Simulation summary

orthorhombic Hg4Ta13Ti3(001) slab (space group Pmm2, orthorhombic); RPBE; H adsorption energy (RPBE) 0.13 eV
Dy2O2(CN2) (space group P-3m1); r²SCAN (remark: 4f levels left out); calculated Eg 4.35 eV
Mn3V2O8 (space group P4332); r2SCAN+U; modulus of rigidity 48 GPa; modulus of elasticity 124 GPa
TaO(AsO4) (space group P4/n); HSE; mean atomic volume 12.6 Å³ per atom